According to DFT-r2SCAN, K2MgNp3O12 (C2/m) has a volume of 17 Å³/atom.

At the DFT-r2SCAN level, SrZnAl2 (Cmcm) shows a volume of 23 Å³/atom.